When a bilayer of α-In2Se3 (fourfold side down) on α-In2Se3 (fourfold side up) with its upper layer shifted 5/12 of the cell's long diagonal from AcBbA AbBcA stacking (at -1% biaxial strain, sites lettered from the bottom, anions in capitals, AcBbA BcCaB is at 1/3) is calculated with r2SCAN+rVV10 (remark: not checked against measurements; a layer's own planes slip at some shifts, so it may keep its form only by symmetry), the energy relative to AcBbA BcCaB stacking is 9.23 meV per unit cell, the interlayer spacing between the facing atomic planes is 3.204 Å and the electrostatic potential step (vacuum above minus below) is -1.9 mV.